Al2Ga2Se3Te3 (space group P2/m)
functional: PET-OMAD-S (machine-learned potential)
remark: doubtful: it includes the strain energy of another functional's geometry
ΔEf: -0.4 eV/atom

Sc4Pd4SnPb (space group P4/mnc)
functional: r2SCAN
ΔEf: -0.9 eV/atom

trigonal zinc fluorozirconate (space group No. 163)
functional: OFR2
ΔEf: -3.2 eV/atom

hexagonal Mg₃Y₃RhAgZn (space group No. 174)
functional: HSE06
remark: doubtful: it includes the strain energy of another functional's geometry
ΔEf: -0.5 eV/atom

monoclinic MnIrZn₄ (space group No. 12)
functional: HSE06
ΔEf: -0.3 eV/atom

orthorhombic LaZn₂In (space group No. 51)
functional: PET-OMat-S (machine-learned potential)
ΔEf: -0.4 eV/atom

rhombohedral CaCuAl₄Ge₂ (space group No. 166)
functional: HSE06
remark: doubtful: it includes the strain energy of another functional's geometry
ΔEf: -0.3 eV/atom

GdRu2GeSi (space group I4mm)
functional: PBEsol
ΔEf: -0.8 eV/atom